crystal	symmetry	case	method	surface energy [J/m²]
Nb4Cr2Si5	Ibam	(110) surface, no spin	DFT-PBEsol	1.9
(10-2)-oriented GePo2O6 surface	P21/c, #14	-	DFT-r2SCAN	0.7
(112)-oriented ordered TiGe0.25Si1.75 surface	I212121, #24	-	DFT-r2SCAN	1.8
(010)-oriented PtGe2 surface	Pnnm, #58	-	DFT-r2SCAN	1.2